Compound, Space group, Method, CIELAB lightness, Color coordinate a*, CIELAB b*, Metric chroma C*_ab
tetragonal Ba2CaAu4Ga3 intermetallic, P-4m2, r2SCAN, 81, 3, 1, 3
monoclinic barium bismuth arsenide BaBiAs, P21/m, r2SCAN+rVV10, 77, 0.00, 15, 15